DFT results

[PBE+U] rhombohedral Li₂TaAsO₆ (#148): hole eff. mass (directional harmonic avg.) = 2.253 m_e
[RPBE] CuSnO₂ (copper tin oxide), 2D sheet, +1.6% in-plane biaxial strain: DOS near EF (about ±0.2 eV) = 0.412 states/eV per atom, total energy per atom referenced to zero strain = 5.749 meV atom⁻¹, mean in-plane 2D stress (positive = tensile) = 1.384 N/m
[DFT (PBE)] orthorhombic CoVO₄ (cobalt vanadium oxide) (#65), (100) in-plane biaxial strain of -1%: DOS near EF (about ±0.2 eV) = 0.502 states/eV per atom, total energy per atom referenced to zero strain = 3.706 meV atom⁻¹, mean in-plane stress σ∥ (positive = tensile) = -6.065 GPa
[DFT (PBE)] monoclinic Sc₂AlGaO₆ (scandium aluminum gallium oxide) (#8): effective mass of electrons = 0.55 m_e